Formula  Case  Functional  Remark  Result
low-density amorphous InGaZnO4 (5.24 g/cm³)  metal with a share of the trapped electrons at interstitial H (charge -1; with two electrons trapped on metals)  HSE06 ΔSCF on r2SCAN geometries  not checked against measurements; a learned potential made the glass; some sites may ionize in a larger cell; most sites include a lasting rearrangement of the glass; most sites are probably less stable than at charge +1  Zn 2p XPS BE shift variability between sites where the probed atom is Zn (1 SD, n = 5) 0.34 eV
amorphous In-Ga-Zn oxide (In:Ga:Zn = 3:1:1)  nearest metal to an H on metal at an O vacancy holding one H (charge -1; with two electrons trapped on metals)  r2SCAN ΔSCF  not checked against measurements; a learned potential made the glass; most sites may ionize in a larger cell; some sites aren't minima in HSE06; some sites include a lasting rearrangement of the glass; most sites are probably less stable than at charge +1  Zn 2p XPS BE shift variability between sites where the probed atom is Zn (1 SD, n = 14) 0.28 eV